DFT (PBEsol) predicts that the band of the antisymmetric deformation of GeH3 bonded to Ge (2 modes per cell) at the reacting site after the step Ge2H6(g) → Ge2H5* + H* (at the two atoms of one dimer (bare Si and bare Si)) on Si(001)-2×1 with all other surface sites capped by H (2.4 nm² cell) (remark: not checked against measurements; the product may have lower forms) has an IR intensity per cell from the dynamic dipole normal to the surface of 17 km/mol.

DFT (PBEsol) gives the band of the Si-O stretch of OH bonded to Si (the higher in wavenumber of 2 such; one mode per cell) at the reacting site after the step O-SiMe3* + SiH2(NEt2)2 → O-SiH2(NEt2)* + SiMe3(NEt2) (earlier: SiMe3(NMe2) binds at O-H and loses NMe2 as HNMe2) on hydroxylated (101) face of α-cristobalite SiO₂ with 4.9 OH nm⁻² present as single silanols (1.6 nm² cell) (remark: not checked against measurements; the product may have lower forms) an IR intensity per cell from the dynamic dipole normal to the surface of 95 km/mol.

r2SCAN+rVV10 gives the band of the Mo-C stretch of C bonded to three Mo and O (one mode per cell) at the reacting site after the step W(CO)6 → W(CO)5* + CO* on bare (110)-oriented Mo (1.1 nm² cell) (remark: not checked against measurements; the product may have lower forms) an IR intensity per cell from the dynamic dipole normal to the surface of 0.1 km/mol.

rev-vdW-DF2 gives the band of the bend of NH bonded to two Si (one mode per cell) at the reacting site after the step N-HfCl3* + N2H4 → N-HfCl2(NHNH2)* + HCl (earlier: HfCl4 binds at N-H and loses Cl as HCl) on β-Si₃N₄(0001) with 6.0 NH₂/nm² and 6.0 NH/nm² (1.5 nm² cell) (remark: not checked against measurements; the product may have lower forms) an IR intensity per cell from the dynamic dipole normal to the surface of 3.8 km/mol.